Crystal & Symmetry & Method & Strongest infrared line [cm-1] & Strongest infrared line's intensity [km/mol] & Total infrared intensity [km/mol] & Highest polar longitudinal frequency [cm-1] \\
\hline
monoclinic Lu(OH)2Cl & P2_1/m & r2SCAN+rVV10 and r2SCAN & 3687 & 848 & 3057 & 3713 \\